Compound, Case, Method, Remark, Result
F at the Σ3 symmetric tilt boundary with (111) boundary plane and [1-10] tilt axis in fcc Ir, one segregated atom for every 0.77 nm² of boundary, PBEsol, only its sign in r2SCAN was checked against measurements, "Rice-Wang change in work of separation per solute atom, solute left in its as-cleaved position (negative if embrittling) -2.55 eV"
Zn segregated at the Σ9 (221)[1-10] symmetric tilt grain boundary in fcc Cu, one segregated atom for every 0.77 nm² of boundary, PBEsol, only its sign in r2SCAN was checked against measurements, "Rice-Wang change in work of separation per solute atom, solute at its most stable site on either fracture surface (negative if embrittling) -0.24 eV"
Co at the coincidence interface of Ru(0001) with TiN(001), "one solute atom per 1.01 nm², matched at 16:11 surface cells, rotated by 4.3°, TiN strained by 3.1% and -0.2%", r2SCAN, "this method missed its lab check; an idealized interface, with no sites tried inside the TiN", "Rice-Wang strengthening energy per solute atom (positive = strengthening, negative = embrittling), solute remaining on the Ru surface 0.50 eV; change in work of separation per unit area (solute on the Ru fracture surface) 0.08 J m-2"
nitrogen at the coincidence-lattice interface between the (111) face of Rh and the (0001) face of Ti, "1 solute per 1.00 nm², 16:13 surface unit cell match, twist angle 13.9°, Ti strain 1.6% and 1.6%", RPBE, "the same calculation in r2SCAN missed its lab check; an idealized interface, with no sites tried inside the Ti; a lower, rearranged form isn't counted; the conductor would break within itself first", "Rice-Wang strengthening energy per solute atom (positive = strengthening, negative = embrittling), solute remaining on the Rh surface 1.32 eV"
W substituting for Ru at the Σ3 (111)[1-10] symmetric tilt grain boundary in CsCl-type RuAl, one solute atom per 0.62 nm², RPBE, not checked against measurements; the fracture surfaces are metastable, "Rice-Wang change in work of separation per solute atom, solute at its most stable site on either fracture surface (negative if embrittling) -1.15 eV"
Al substituting for Ti at the coincidence interface of C54 TiSi2(001) with Ta-terminated WC-type TaN(0001), "one solute atom per 1.38 nm², matched at 7:19 surface cells, rotated by 4.2°, TaN strained by -1.2% and -1.8%, with a the shortest axis and c the longest", r2SCAN, "this method missed its lab check; an idealized interface, with no sites tried inside the TaN; the host has moments that may be an artifact; the conductor would break within itself first", "ΔW_sep per solute atom (Rice-Wang), solute on the TaN fracture surface, negative for embrittlement -0.30 eV; change in Griffith work of interfacial separation due to the solute, per unit area, solute on the TaN free surface after cleavage -0.03 J m-2"
C at the Σ13 (510)[001] symmetric tilt grain boundary in bcc Mo, one segregated atom for every 0.76 nm² of boundary, RPBE, only its sign in r2SCAN was checked against measurements, "Rice-Wang change in work of separation per solute atom, solute left in its as-cleaved position (negative if embrittling) -0.13 eV"
"IrAl(110) / TaN(0001) (WC type, Ta-terminated) coincidence interface containing interstitial O", "one impurity atom per 1.14 nm², near-coincidence match of 9:16 surface cells, in-plane rotation 5.9°, misfit accommodated by straining TaN -0.4% and -4.2%", RPBE, "the same calculation in r2SCAN missed its lab check; an idealized interface, with no sites tried inside the TaN; the conductor would break within itself first", "ΔW_sep per solute atom (Rice-Wang), solute on the IrAl fracture surface, negative for embrittlement -0.41 eV"
Si at the Σ7 (0001) twist boundary in hexagonal close-packed Ru, one segregated atom for every 1.33 nm² of boundary, r2SCAN, only its sign was checked against measurements, "Rice-Wang change in work of separation per solute atom, solute at its most stable site on either fracture surface (negative if embrittling) -0.57 eV; change in work of separation per area, solute in the most favourable surface site on either side of the fracture -0.07 J m-2"
carbon at the coincidence-lattice interface of iridium (111) with the nitrogen-terminated (0001) face of WC-type TaN, "one impurity atom per 1.02 nm², near-coincidence match of 16:13 surface cells, in-plane rotation 13.9°, misfit accommodated by straining TaN 2.7% and 2.7%", RPBE, "the same calculation in r2SCAN missed its lab check; an idealized interface, with no sites tried inside the TaN; the fracture surfaces are metastable", "ΔW_sep per solute atom (Rice-Wang), solute on the TaN fracture surface, negative for embrittlement 0.50 eV"
Σ5 (310)[001] symmetric tilt coincidence-site-lattice boundary in CsCl-type IrAl with W occupying the Al site, one segregated atom for every 0.85 nm² of boundary, r2SCAN, not checked against measurements, "Rice-Wang change in work of separation per solute atom, solute left in its as-cleaved position (negative if embrittling) 1.15 eV; change in work of separation per unit area (solute left in its as-cleaved position) 0.22 J m-2; free-surface segregation energy ΔE_seg^FS in IrAl, relative to the solute on a substitutional bulk site, with the solute where cleavage leaves it (negative = segregation favored) -1.30 eV"
Al substituting for Si at the coincidence interface of C54 TiSi2(001) with Ru(0001), "1 solute atom per 0.79 nm², 1:3 surface cell match, 29.9° rotation, Ru strained by 2% and 1.4%, a < b < c setting", PBEsol, "the same calculation in r2SCAN missed its lab check; an idealized interface, with no sites tried inside the Ru; the conductor would break within itself first", "Rice-Wang strengthening energy per solute atom (positive = strengthening, negative = embrittling), solute remaining on the Ru surface -0.06 eV"